{"formula": "CsBa₂AsBr₂", "sg": "#187", "case": "-1.5% biaxial strain in the (0001) plane", "xc": "PBE", "softest optical mode frequency at q = 0 (negative if unstable) [1/cm]": 29.59}
{"formula": "MgTiTa₂O₈", "sg": "#3", "xc": "MACE-MPA-0 (machine-learned potential)", "K0 [GPa]": 156}
{"formula": "GeIn3SbSe7", "sg": "P3m1", "case": "-0.75% biaxial strain in the (0001) plane", "xc": "rVV10", "V/N [A^3/atom]": 26}
{"formula": "WTi₃O₈", "sg": "#12", "case": "+2% biaxial strain in the (001) plane", "xc": "PET-OMat-S (machine-learned potential)", "E(ε) − E(0) [meV per atom]": 7.750, "mean in-plane stress σ∥ (positive = tensile) [GPa]": 5.635}